First-principles data

PET-MAD-S 1.6 (machine-learned potential) gives neutral antisite Ir on the Rh sublattice (next to 2 Ir and 10 Rh) in IrRh₃ (Pmmm, no. 47) (32-atom cell, Ir-rich) a defect formation enthalpy ΔHf of -0.01 eV.

DFT-HSE06 gives neutral antisite Cu on the S sublattice in CsCu₃S₂ (P3̄m1, no. 164) (36-atom cell, from the pure elements) (remark: doubtful: it includes the strain energy of another functional's geometry) a defect formation enthalpy ΔHf of 4.63 eV.

rev-vdW-DF2 predicts that a neutral V vacancy in TiV2Si6 (C222) (36-atom cell, from the pure elements) (remark: doubtful: it includes the strain energy of another functional's geometry) has a defect formation enthalpy ΔHf of 3.46 eV.

DFT-HSE06 predicts that a neutral Pt-site vacancy (8-fold site) in Pt₃NiAl₄ (P4/mmm, no. 123) (32-atom cell, from the pure elements) (remark: doubtful: it includes the strain energy of another functional's geometry) has a defect formation enthalpy ΔHf of 1.57 eV.

DFT-PBEsol gives a neutral In-site vacancy (next to 3 As and 3 Sb) in In₅As₂Sb₃ (C2/m, no. 12) (30-atom cell, from the pure elements) a defect formation enthalpy ΔHf of 0.47 eV.

TM gives neutral antisite Ti on the Mo sublattice in Ti₂MoBi (P4/mmm, no. 123) (32-atom cell, from the pure elements) (remark: doubtful: it includes the strain energy of another functional's geometry) a defect formation enthalpy ΔHf of -0.22 eV.

vdW-DF2 gives a neutral Si vacancy (site 7 of 8) in SnGe2Si4 (Imm2) (28-atom cell, from the pure elements) (remark: doubtful: it includes the strain energy of another functional's geometry) a defect formation enthalpy ΔHf of 1.14 eV.

DFT (LDA) gives a neutral S vacancy (site 3 of 3) in MoVS3Te (P-6m2) (36-atom cell, from the pure elements) (remark: doubtful: it includes the strain energy of another functional's geometry) a defect formation enthalpy ΔHf of 1.67 eV.

DFT-PBEsol predicts that a neutral Sb-site vacancy (next to 4 Ga) in InGa₄AlSb₆ (P2, no. 3) (24-atom cell, from the pure elements) (remark: doubtful) has a defect formation enthalpy ΔHf of 2.45 eV.

SOGGA predicts that a neutral Au-site vacancy (8-fold site) in BaAu₄In₆ (P6̄m2, no. 187) (33-atom cell, from the pure elements) (remark: doubtful: it includes the strain energy of another functional's geometry) has a defect formation enthalpy ΔHf of 1.08 eV.

PET-OMAD-S (machine-learned potential) predicts that a neutral H interstitial in La₂ZnGe (Fm3̄m, no. 225) (32-atom cell, from the pure elements) has a defect formation enthalpy ΔHf of -0.32 eV.

MACE-MPA-0+D3(BJ) (machine-learned potential) gives a neutral Zn-site vacancy (site 1 of 6) in MgZn₆O₇ (R3m, no. 160) (42-atom cell, from the pure elements) a defect formation enthalpy ΔHf of 4.95 eV.

SevenNet-0 (machine-learned potential) predicts that a neutral W-site vacancy (next to 6 Se) in Ta₂W₂SSe₇ (P3m1, no. 156) (48-atom cell, from the pure elements) (remark: doubtful: it includes the strain energy of another functional's geometry) has a defect formation enthalpy ΔHf of 2.84 eV.

optB86b-vdW gives a neutral O interstitial in Fe₃Ni₂₀B₆ (Fm3̄m, no. 225) (29-atom cell, from the pure elements) (remark: doubtful: it includes the strain energy of another functional's geometry) a defect formation enthalpy ΔHf of 2.08 eV.

r²SCAN-L predicts that neutral antisite Ni on the Si sublattice (9-fold site) in Hf₂ZrNi₄Si₄ (C2/m, no. 12) (33-atom cell, from the pure elements) (remark: doubtful: it includes the strain energy of another functional's geometry) has a defect formation enthalpy ΔHf of 1.53 eV.

DFT-HSE06 gives neutral antisite Sb on the Se sublattice in a sheet of SbSe₂ (48-atom cell, Se-rich) (remark: doubtful: it includes the strain energy of another functional's geometry) a defect formation enthalpy ΔHf of -0.96 eV.